Sr₃HfMoO₇ (#107)
functional: MACE-MPA-0 (machine-learned potential)
volume per atom: 14.6 A^3/atom

Na₄BaN₂ (#141)
functional: GGA-PBEsol
volume per atom: 21.6 A^3/atom

Mg3ZnO4 (P4/mmm), -3.6% uniaxial strain along [001]
functional: PET-OMat-S (machine-learned potential)
volume per atom: 9.7 A^3/atom

MgCd3Hg3Te7 (R3m)
functional: PET-OMat-S (machine-learned potential)
volume per atom: 36.4 A^3/atom